First-principles data

BaSr2PtO6 (space group P2_1/c) / r2SCAN meta-GGA / ΔEf -2.01 eV/atom
Sr3Pd7Pt2 (space group R-3m) / r2SCAN meta-GGA / L* (CIELAB colour) 80 / color coordinate a* -1 / b* 4 / CIELAB chroma C* 4